RPBE predicts that the (110) surface of AlN in F-43m (10.9 Å film) has a calculated band gap of 2.49 eV. Experiment gives bulk AlN (zincblende, F-43m) a band gap of 5.4 eV (298 K). HSE06 predicts that the (11-20) surface of CdInAlO4 in R3m (8.4 Å film) has a calculated band gap of 2.51 eV. HSE06 predicts that silicon (Si) has a calculated band gap of 1.19 eV. In the lab, Si (Fd-3m) shows a band gap of 1.12 eV (adamantine, 300 K). HSE06 gives the (100) facet of GeSi5 in Imm2, no. 44 (3.9 Å film, hydrogen-capped) a calculated band gap of 2.92 eV. r2SCAN predicts that the (100) facet of ZnMgSr4N4 in Cmmm, no. 65 (8.1 Å film) has a calculated band gap of 0.51 eV. PBE+D3(BJ) gives the (110) surface of Au in Im-3m (9.2 Å film) a calculated band gap of 0.00 eV. In the lab, bulk Au (phase not stated) shows a band gap of 0 eV (a metal, no gap). HSE06 gives a (11-20)-cut slab of In2SbBi (about 7 Å thick ({110} on the underlying cubic axes), with P for the outermost Bi) a calculated band gap of 0.84 eV. PBEsol predicts that the (001) facet of FeB-type hafnium monosilicide (15.6 Å film) has a calculated band gap of 0.00 eV.